rev-vdW-DF2 run on ilmenite KSbO3, shear strain of +6.75% between the [0001] and [11-20] directions finished: computed band gap E_g = 2.53 eV
PBE+D3(BJ) run on chalcopyrite CuGaSe2 finished: computed band gap E_g = 0.00 eV; vs measured: band gap = 1.68 eV (bulk)
PBE run on Zn2SSe (space group P-4m2), (001) plane strained biaxially by +1.5%, remaining dimensions unchanged finished: computed band gap E_g = 1.38 eV
rSCAN run on La2YLuO6 (space group P3m1), ε_[11-20] = +0.5%, uniaxial finished: computed band gap E_g = 3.89 eV
HSE06@PBE run on GeSiN2O (space group Cm), +3% biaxial strain in the (001) plane, other dimensions held finished: computed band gap E_g = 4.92 eV
PBE0@PBE run on InAlSb2 (space group P3m1) finished: computed band gap E_g = 1.58 eV
HSE06@PBE run on CdI2-type SnSe2, ε_[1-100] = -2%, uniaxial finished: computed band gap E_g = 0.83 eV; vs measured: SnSe2 (P-3m1): band gap = 1.0 eV (n-type)
HSE06@PBE run on GaAl3P2As2 (space group Pm) finished: computed band gap E_g = 2.05 eV
HSE06@PBE run on RbCaInP2 (space group P-4m2), -1.2% biaxial strain in the (001) plane finished: computed band gap E_g = 1.62 eV
PBEsol run on Cd6SiGeO2 (space group Imm2) finished: computed band gap E_g = 0.00 eV
TPSS run on LiAg (space group Cmcm) finished: computed band gap E_g = 0.00 eV
HSE06@PBE run on La2SSe2 (space group P-6m2), (10-10) plane strained biaxially by -1.5%, remaining dimensions unchanged finished: computed band gap E_g = 2.15 eV
PBEsol run on hexagonal La2O3 finished: computed band gap E_g = 3.78 eV; vs measured: band gap = 6.0 eV (indirect, approximate)
r2SCAN0 run on GaSc2AlN4 (space group P2/m) finished: computed band gap E_g = 3.37 eV
PBE run on Cd3Se2Te (space group P3m1) finished: computed band gap E_g = 0.18 eV
PBEsol run on AuAgGa4 (space group Pmn21), biaxially strained by +0.8% in the (010) plane finished: computed band gap E_g = 0.00 eV